{"formula": "the third transition state in the aqueous cleavage of the Ti-O bond of Ti(OH)3-OTi(OH)3 (a cluster model of TiO2) by NH3", "case": "3 further explicit waters, etchant at 1 mol/L, a path on which the metal first binds the new group; at this point: Ti-O breaks", "xc": "ωB97M-V/SMD//B3LYP-D4", "Wiberg bond index of the Ti–O bond to the leaving group": 0.06, "IAO partial charge of the central Ti [e]": 1.48, "leaving O atom charge (IAO) [e]": -0.79}
{"formula": "bare Ru(0001) surface", "case": "tricarbonyl(1,3-cyclohexadiene)ruthenium adsorbed, lateral cell area: 1.01 nm²", "xc": "optB88-vdW//r²SCAN+rVV10", "remark": "not checked against measurements", "E_ads of the molecule (negative = bound) [eV]": -3.28}
{"formula": "a 6-atom Ni cluster on TiN(111), with a full layer of NH in the places of the next N", "case": "unreacted with the surface", "xc": "r²SCAN+rVV10", "remark": "this method missed its lab check; a lower flat form between the capping groups may have been missed; a larger cell may hold a lower, longer shape; rests on an intact structure that is metastable against reacting with the surface; an idealized termination", "energy of the heaped or upright form less the flat-lying form [eV]": -3.47}
{"formula": "Ir", "sg": "Fm-3m", "case": "Ti-C pair (Ti on Ir's site and interstitial C), 108-site supercell", "xc": "r²SCAN", "pair separation r(Ti–C) for the most stable structure identified [Å]": 2.14}
{"formula": "a-InGaZnO4 at a low density of 4.75 g/cm³", "case": "O atom (bonded to 2 In, 1 Ga and 1 Zn; 2.84 Å from the defect) at an O vacancy holding two H (charge 0; as two H on metals; the missing O was bonded to 1 In and 3 Zn; nearest metals Zn at 1.9 Å, In at 2.0 Å, Zn at 2.1 Å, Zn at 2.9 Å and Zn at 3.1 Å)", "xc": "HSE06 on r²SCAN geometries", "remark": "such values missed their lab check; a learned potential made the glass", "electric quadrupole coupling constant C_Q of the O-17 nucleus [MHz]": 3.64}
{"formula": "the gas-phase dissociative ionization e⁻ + NbF → Nb + F⁺ + 2 e⁻", "xc": "r²SCAN-D4//ωB97X-D3(BJ)", "remark": "not checked against measurements", "thermodynamic threshold energy at 0 K [eV]": 23.36}
{"formula": "H-terminated Si(001)-(2×1) with rebonded SB steps", "case": "reaction Si3H8(g) + H* → Si2H5* + SiH4(g) (exchange with a surface group; the molecule's Si atom gives one of its own H atoms to the leaving group, and takes the surface's) at a surface Si atom that is rebonded to a step, 4.73 nm² slab cell", "xc": "ωB97M-V//r²SCAN+rVV10", "remark": "not checked against measurements", "surface reaction barrier from the adsorbed reactant, E_act [eV]": 1.75, "ΔE‡ measured from the infinitely separated reactants [eV]": 1.16, "reverse reaction barrier relative to the adsorbed product state [eV]": 1.98, "overall activation energy, largest rise from any state to a later one, with desorption included [eV]": 1.75}
{"formula": "β-Si3N4(0001) with 6.0 NH2/nm² and 6.0 NH/nm²", "case": "loss peak (mostly the antisymmetric N-H stretch of weakly hydrogen-bonded NH2 bonded to Si) in the infrared difference spectrum (after less before, reacting groups only, field normal to the surface, 20 cm-1 line width) of the step N-H* + HfCp(NMe2)3 → N-Hf(C5H5)(NMe2)2* + HNMe2, lateral cell size 1.5 nm²", "xc": "r²SCAN+rVV10", "remark": "not checked against measurements; the product may have lower forms", "I_IR lost per cell (one line of equal height) [km/mol]": 4.8}